Simulation summary

Zr2MoN3 (C2/m), neutral Zr vacancy (site 1 of 2), 36-atom cell, from the pure elements by GGA-PBEsol → ΔEf 3.9 eV
Ru5Si3 (P63/mcm, No. 193), neutral H interstitial defect (H_i), 32-atom simulation cell, Ru-rich chemical potentials by r2SCAN+SOC → ΔEf 0.0 eV
Sc6SbAs3S2 (P-1, No. 2), neutral antisite As on the Sc sublattice (As_Sc) (next to 3 As and 3 S), 36-atom cell, chemical potentials of the pure elements by PET-MAD-S 1.6 (machine-learned potential) → ΔEf 4.2 eV
La3YSb4 (Cmmm), neutral He interstitial, 32-atom cell, from the pure elements by r²SCAN → ΔEf 1.2 eV